Simulation summary

gas-phase reaction MoCp2 + cyclo[NHSiH2NHSiH2] → MoH(cyclo[NSiH2NHSiH2])Cp2, second reactant: a molecular model of a silazane ring of two Si; surface modeled: silicon nitride | ωB97M-V//ωB97X-D3(BJ) (remark: not checked against measurements; a structure keeps a stray imaginary mode) | activation enthalpy ΔH‡ at 298 K for the singlet pathway from isolated reactants: 42.7 kJ/mol
β-Si3N4 [P63/m], C on Si's site next to Ti on Si's site, charge -1, spin 1/2, about Cs symmetry | HSE06 | total spin population on the C atoms: 0.01 electrons | total spin population on the N atoms: 0.08 electrons | total spin population on the Si atoms: 0.04 electrons | total spin population on the Ti atoms: 0.87 electrons